First-principles data

TaFeRh2 (P4/mmm, #123) | r2SCAN meta-GGA (remark: metallic, and in good metals electrons carry most of the heat) | K/G 2.22 | longitudinal acoustic velocity 5.48 km/s | vt 2.91 km/s | average elastic wave velocity vm 3.25 km/s | Debye temperature (ΘD) 399 K | minimum lattice thermal conductivity κ_min 1.1 W/mK
Ba2TiGe2O8 (barium titanium germanate) (P4bm, #100) | r2SCAN meta-GGA | bulk modulus 72.7 GPa
ZrTa2Al4 (I4/mmm, #139) | r2SCAN meta-GGA (remark: metallic, and in good metals electrons carry most of the heat) | electronic thermal conductivity LσT at 300 K (Wiedemann–Franz) 20 W/mK | K/G 1.45 | longitudinal acoustic velocity 6.04 km/s | vt 3.62 km/s | average elastic wave velocity vm 4.01 km/s | Debye temperature (ΘD) 460 K | minimum lattice thermal conductivity κ_min 1.1 W/mK
TiRu5Ga4 (P4/mmm) | r2SCAN meta-GGA | titanium 3d occupation number per atom 2.7 | occupied Ti 3d band center relative to the Fermi level -2.34 eV | ruthenium 4d occupation number per atom 7.5 | occupied Ru 4d band center relative to the Fermi level -2.14 eV | gallium 4s occupation number per atom 1.0 | occupied Ga 4s band center relative to the Fermi level -7.41 eV
SrBiCuS3 (Cmcm) | HSE06 hybrid DFT | calculated band gap 2.35 eV
KLi2CrH6 (Pnnm, #58) | r2SCAN shifted to the HSE06 gap | energy at which direct absorption first reaches 1 per micrometre 4.16 eV | calculated blueshift of the absorption onset from the bandgap 0.22 eV | energy at which direct absorption first reaches 10 per micrometre 4.57 eV | coefficient of direct absorption for 589 nm light 0.00 per μm | ideal solar cell efficiency η (thickness L = 0.5 μm, direct absorption) 0.0 %
BaCa2Pt7B2 (R-3m) | r2SCAN meta-GGA | reflectance at 450 nm 49 % | reflectance at 550 nm 55 % | reflectance at 633 nm 60 % | reflectance at 650 nm 61 %
Y3Mg3CuAgGa (P-6, #174) | r2SCAN meta-GGA | ρ × λ (worst axis) 27.3 ×10⁻¹⁶ Ω m²